First-principles data

β′-ZnCu, (110) surface, 18.8 Å slab by PBE => work function 4.61 eV